r2SCAN gives rhombohedral Zr8N5 (R-3m) a density of 6.83 g/cc, an energy relative to competing phases of 32 meV/atom, an atomisation energy per atom of 6.87 eV per atom and a total DOS at the Fermi energy of 0.53 per eV per atom.

r2SCAN gives hexagonal MnScSi (P-62m) a density of 4.30 g/cc, an energy relative to competing phases of 8 meV/atom, an atomisation energy per atom of 4.64 eV per atom and a total DOS at the Fermi energy of 0.56 per eV per atom. In experiments on it, the density is 4.44 g/cm³ (Fe2P type, X-ray density, X-ray diffraction).

r2SCAN predicts that triclinic PdNaF3 (P-1) has a density of 4.43 g/cc, an energy relative to competing phases of 5 meV/atom and an atomisation energy per atom of 3.62 eV per atom.

r2SCAN predicts that cubic Mg3As2 (Ia-3) has a density of 3.15 g/cc, an energy relative to competing phases of -227 meV/atom and an atomisation energy per atom of 2.97 eV per atom. In experiments on it, the density is 3.148 g/cm³ (cubic, 298 K).

r2SCAN gives Ba7SiN6 (Pbcn) a density of 5.91 g/cc, an energy relative to competing phases of 43 meV/atom and an atomisation energy per atom of 4.20 eV per atom.

r2SCAN predicts that HgCd4Te5 (R3m) has a density of 6.07 g/cc, an energy relative to competing phases of 1 meV/atom and an atomisation energy per atom of 2.10 eV per atom.

r2SCAN+rVV10 predicts that inverse spinel Ga2MgO4 (Imma) has a density of 5.39 g/cc, an energy relative to competing phases of 6 meV/atom and an atomisation energy per atom of 5.20 eV per atom. As measured, Ga2MgO4 (spinel, Fd-3m) has a density of 5.317 g/cm³ (single crystal, X-ray density).

r2SCAN+rVV10 gives orthorhombic Ag2Se (Pnma) a density of 8.18 g/cc, an energy relative to competing phases of 12 meV/atom, an atomisation energy per atom of 3.13 eV per atom and a total DOS at the Fermi energy of 0.03 per eV per atom. Measurements on Ag2Se (P212121) find a density of 8 g/cm³ and a cohesive energy of 2.91 eV per atom (heats of formation).